| Compound | Symmetry | measured | Theory | Remark | ΔEf [eV/atom] |
|---|---|---|---|---|---|
| monoclinic AgAu₂TeSe₃Br | Cm, monoclinic | - | DFT-LDA | - | 0.1 |
| orthorhombic ruthenium monosilicide | Pnma, orthorhombic | RuSi (phase not stated): formation enthalpy = -67 kJ/mol (298 K) | PET-OMat-S (machine-learned potential) | - | -0.6 |
| Mg4Co | I4/m | - | WC | - | 0.1 |
| tetragonal LaZnGa | P4/nmm, tetragonal | - | HSE06 hybrid DFT | - | -0.5 |
| tetragonal NbCo₂B₂ | I4/mmm, tetragonal | - | GAM | - | -0.5 |
| tetragonal SrAgGe₃ | I4mm, tetragonal | - | GGA-PBEsol | - | -0.3 |
| Ca2PdPt3 | R-3m | - | HSE06 hybrid DFT | - | -1.0 |
| trigonal Sn₃C | P3̄m1, trigonal | - | r2SCAN meta-GGA | - | 0.6 |
| In5As2Sb3 | Imm2 | - | r2SCAN meta-GGA | - | -0.3 |
| monoclinic Pb₂Sn₂SeSTe₂ | P2/m, monoclinic | - | optB88-vdW | - | -0.5 |
| cubic Mg₂Rh₆C | Fm3̄m, cubic | - | DFT-LDA | - | -0.3 |
| cubic Na₄Br₃Cl | Pm3̄m, cubic | - | SOGGA | - | -1.7 |
| wurtzite gallium phosphide | P6₃mc, hexagonal | GaP (sphalerite, F-43m): formation enthalpy = -24.4 kcal/mol (298 K, dissociation pressure) | PET-OMAD-S (machine-learned potential) | - | -0.4 |
| hexagonal Mg₂LaHgP₃ | P6₃/mmc, hexagonal | - | BEEF-vdW | - | -0.7 |
| ZrTiN2 | R-3m | - | HSE06 hybrid DFT | doubtful: it includes the strain energy of another functional's geometry | -1.8 |
| trigonal SrAg₂Se₂ | P3̄m1, trigonal | - | GGA-PBEsol | - | -0.9 |
| hexagonal MgHg₂Se₃ | P6₃mc, hexagonal | - | rSCAN | - | -0.6 |
| rhombohedral MgZn₃Te₄ | R3m, rhombohedral | - | r2SCAN+rVV10 | - | -0.6 |
| orthorhombic Ti₄RhCu | Cmmm, orthorhombic | - | WC | - | -0.4 |
| tetragonal WZrTa₂Ge₂ | I4mm, tetragonal | - | PET-MAD-S 1.6 (machine-learned potential) | - | -0.2 |
| monoclinic Sc₂TaNbO₈ | P2, monoclinic | - | r2SCAN meta-GGA | - | -3.4 |
| InAlAsSb | P2221 | - | r2SCAN+D3(BJ) | doubtful: it includes the strain energy of another functional's geometry | -0.3 |
| tetragonal Pd₆Au₂Mg₃Cd | I4mm, tetragonal | - | HSE06 hybrid DFT | - | -0.6 |
| tetragonal Ca₃BN₃ | P4/mmm, tetragonal | - | r2SCAN meta-GGA | - | -1.3 |